Computed values

At the PBEsol on r2SCAN+rVV10 geometries level, tetragonal (P4mm) KNbO$_{3}$(001) sandwiched between IrO$_{2}$-terminated SrIrO$_{3}$(001) electrodes under short-circuit conditions (ferroelectric thickness 17 cation layers, KO terminal planes, cubic perovskite SrIrO$_{3}$ contacts strained to match the film, ideally abrupt interfaces, one domain) (remark: not checked against measurements; sensitive to spin; a band edge may be pinned at the Fermi level) shows an internal electric field along the film normal (positive along the polarization) of -2.6 MV/cm.